Computed values

C8H4FN3O3 [P-1]
functional: r2SCAN+rVV10 shifted to the HSE06 gap
n(589 nm) at 45° from the b axis: 1.50
refractive index n at 38° from [100] (λ = 589 nm): 2.11
refractive index at 589 nm at 19° to the c axis: 2.37

Cs2Li2SiS4 [P-1, #2]
functional: r2SCAN+rVV10 shifted to the HSE06 gap
n(589 nm) at 9° from the b axis: 1.98
refractive index n at 8° from [100] (λ = 589 nm): 2.01
refractive index n for 589 nm light polarised almost normal to the a–b plane: 2.01

KNaGe2Cl6 [C2/c, #15]
functional: r2SCAN+rVV10 shifted to the HSE06 gap
refractive index at 589 nm at 26° to the c axis: 1.80
refractive index for 589 nm light polarised parallel to the b-axis: 1.80
refractive index n at 55° from [100] (λ = 589 nm): 1.83

C15H15AsMoO3Si [P-1, #2]
functional: r2SCAN+rVV10 shifted to the HSE06 gap
refractive index n at 46° from [100] (λ = 589 nm): 2.03
n(589 nm) at 25° from the b axis: 2.12
refractive index at 589 nm at 34° to the c axis: 2.15